Computed values

compound; space group; system; measured; functional; remark; result
orthorhombic B2CrFe3; No. 42; -; -; PBEsol; the magnetic order is undecided; "largest atomic moment 1.14 μB; magnetisation 0.00 T; size of the spin polarisation at Fermi level 0.0 %; lead of parallel spins over the best other order -1 meV per magnetic atom"
monoclinic CrLi4N3; No. 12; -; -; r²SCAN; -; energy of formation -0.7 eV/atom
rhombohedral Cd2MgO6W; No. 146; -; -; HSEsol; -; volume 12 Å³/atom
monoclinic Co3O6Sr; No. 12; -; -; r²SCAN; -; "density 5.07 g/cm³; energy above competing phases -30 meV/atom; cohesive energy 5.04 eV/atom; states at Fermi level 0.22 per eV per atom"
monoclinic AcBa2BiO6; No. 12; -; -; r²SCAN; -; "density 7.57 g/cm³; energy above competing phases -42 meV/atom; cohesive energy 5.25 eV/atom"
LiBa2Sb; Fm-3m; -; -; r2SCAN+rVV10; -; calculated band gap 0.0 eV
tetragonal AgBi2I3O2; No. 129; -; -; r2SCAN+rVV10; -; "density 7.64 g/cm³; energy above competing phases 15 meV/atom; cohesive energy 3.17 eV/atom"
rhombohedral lithium metaarsenate (LiAsO3); No. 161; no spin; LiAsO3 (C2/c): density = 3.66 g/cm³ (single crystal, pycnometry); HSE06; -; "calculated least direct gap 3.63 eV; density 5.13 g/cm³"
monoclinic BeBr4Pd; No. 15; -; -; HSE06+D3; -; volume 26 Å³/atom
tetragonal Co3Se2; No. 134; -; -; r²SCAN; -; net moment 0.0 μB/atom
orthorhombic CrF7Zn; No. 74; element: Li; -; r2SCAN+U; -; "mean binding energy of Li in the voids 6.03 eV per atom; mean voltage on filling with Li 6.03 V; swelling on filling with Li 5.2 %; Li atoms taken up per formula unit 1; energy above rivals once filled with Li 22 meV per atom"
cubic Co4NbV; No. 216; -; -; LDA; -; volume 11 Å³/atom